Calculated properties

transition-state theory on optB88-vdW//r2SCAN+rVV10 (no better than guessing on published processes) gives the initial uptake of SiHCl3 with no inhibitor on clean p(2×2)-reconstructed Si(100) surface with asymmetric dimers compared with amorphous Al2O3 bearing 7.2 OH groups per nm² (10 Pa precursor partial pressure) (remark: r2SCAN+rVV10 missed its lab check on sticking probabilities; first steps on ideal surfaces, not a film's selectivity; one patch of a glass that a learned potential made; the slab has a lower form; this approach missed its lab check on selectivity) a log10 of the uptake rate on bare Si over that on Al2O3 (400 °C) of -2.5, a log10 of the uptake rate on bare Si over that on Al2O3 (500 °C) of -2.5 and a log10 of the uptake rate on bare Si over that on Al2O3 (600 °C) of -2.6.